DFT results

crystal  system  functional  result
fourth transition state in the aqueous oxidation of the In-P bond of In(OH)2(H2O)-PH2 (a cluster model of InP) by H2O2  3 further explicit waters, etchant at 1 mol/L, multistep oxidation; at this point: 2 H transfers  B3LYP-D4/C-PCM  interatomic distance r(In-P) for the bond to the departing group 2.667 Å; imag. freq. (abs. value) 968 cm-1
gas-phase protonolysis of the In–Cp bond in CpIn by PH₃, giving In(PH₂) + CpH  -  ωB97X-D3(BJ)  newly formed In–P bond distance in product 1 2.57 Å; Mayer bond order of the new In-P bond in the first product 0.94; charge on In in the first product from Hirshfeld population analysis 0.27 e; newly formed H–C bond distance in product 2 1.11 Å; Mayer bond order between the newly bonded H and C atoms in the second product 0.92